First-principles data

Mg2Ir5GeB2 (space group P4/mbm), r2SCAN structure by HSE06 + Boltzmann transport with a constant mean free path (remark: the same calculation in r2SCAN missed its lab check; so anisotropic that a polycrystal's value can lie far from the mean) => apparent carrier conc. n_Hall at 295 K (from magnitude of avg. RH) 2.09 ×10²² cm⁻³, carrier Hall mobility normalised to a mean free path of 1 nm at 295 K 1.10 cm²/Vs
short-circuited MoN(0001)/Pca2_1-ZrO₂(111)/MoN(0001) heterostructure with each electrode terminated by its Mo plane, 6 cation planes thick, NiAs-type MoN strained to fit the film, abrupt single-domain model, polarization counted from cubic fluorite by r2SCAN+rVV10 (remark: not checked against measurements; the film became distorted at an interface) => polarisation perpendicular to the film for its central atomic structure at E = 0, relative to Fm-3m fluorite 28.4 μC/cm2, D-field in the middle of the film 27.7 μC/cm2, out-of-plane strain ε33 at the film's midplane (reference: bulk at the same in-plane lattice) 0.1 %, mean out-of-plane polar shift between the cation and anion sublattices in the bulk 0.17 Å